First-principles data

rev-vdW-DF2 predicts that SbAsTe3 [R3m] has a density of 6.33 g/cm³ and an energy above competing phases of 7 meV/atom.
r2SCANh gives ordered AgHg0.125Cd1.875AlS4 [I-4] an energy of formation of -0.88 eV/atom.
r2SCAN meta-GGA gives AlPrZn [C2/m] (remark: 4f moments left out) a net moment of 0.00 μB/atom.
r2SCAN meta-GGA predicts that N6Y5Zr [C2/m] has a shear modulus of 138 GPa and a Young's modulus of 331 GPa.
r2SCAN+rVV10 predicts that Hg11Mg4MnSe16 [I-42m] has a shear modulus of 13 GPa and a Young's modulus of 37 GPa.
HSE06 hybrid DFT gives Ba2O7SrTi2 [I4/mmm] a computed band gap of 3.47 eV.
r2SCAN+U predicts that Ca2CoTeO6 [P21/c] has a shear modulus of 67 GPa and a Young's modulus of 176 GPa.
r2SCAN+D4 gives As2Ge2Te5 [P-3m1] a net moment of 0.00 μB/atom.
r2SCAN+rVV10 predicts that AsBi3Te3 [P21/m] has a volume of 33.4 Å³/atom.
r2SCAN meta-GGA predicts that Nb48SbSi15 [P1] has an energy of formation of -0.46 eV/atom.
r2SCAN meta-GGA predicts that Ti4Zn2N [Fd-3m] has a density of 5.79 g/cm³, an energy above competing phases of 83 meV/atom, a cohesive energy of 4.49 eV/atom and a states at Fermi level of 0.69 per eV per atom.
r2SCAN meta-GGA gives O41Sr7Te12V4 [P-1] a bulk modulus of 40 GPa.
r2SCAN, against HSE06's band edges predicts that interstitial Au in orthorhombic CaTiO3 [Pnma] has a defect's deepest level, from the nearer band edge of 1.64 eV.
HSE06 hybrid DFT gives LaO6ScTe [P-31c] a computed band gap of 5.32 eV.
r2SCAN meta-GGA predicts that In4La3Mg7 [C2/m] has a bulk modulus of 47 GPa.
r2SCAN+rVV10 predicts that AlBaInTe4 [P4/nbm] has a volume of 37.1 Å³/atom.
r2SCAN meta-GGA predicts that CaGa6Ni [P4/mmm] has a density of 6.10 g/cm³, an energy above competing phases of 3 meV/atom, a cohesive energy of 3.37 eV/atom and a states at Fermi level of 0.25 per eV per atom.
r2SCAN+rVV10 gives Sr3AsN [Pm-3m] an energy of formation of -1.11 eV/atom.
r2SCAN meta-GGA predicts that GeRuTi [Ima2] has a net moment of 0.00 μB/atom.
r2SCAN meta-GGA predicts that ClZr [Fm-3m] has a net moment of 0.00 μB/atom.
HSE06 hybrid DFT gives LaO64Sc15Ta16 [C2] a computed band gap with spin-orbit coupling of 5.76 eV.
r2SCAN meta-GGA predicts that Co2Fe2Ge [R-3m] has a shear modulus of 89 GPa and a Young's modulus of 229 GPa.
r2SCAN meta-GGA predicts that Au16HHo4 [P4/m] (no spin) has a density of 16.63 g/cm³ and a states at Fermi level of 0.198 per eV per atom.
r2SCAN+U gives Fe9Ga7O24 [P1] a density of 5.43 g/cm³ and an energy above competing phases of 18 meV/atom.